First-principles data

| compound | case | method | remark | quadrupole coupling eQVzz/h of ³³S [MHz] | net spin on the atom (in its Voronoi cell) [electrons] |
|---|---|---|---|---|---|
| diamond cubic silicon | S–vacancy pair, charge -1, spin 1/2, about Cs symmetry, nucleus: S with 3 Si at 2.31 Å, part of the defect, 3.76 Å from the atom with the most spin | DD-PBE0 on HSE06 geometries | sensitive to the k-mesh | 23.3 | 0.007 |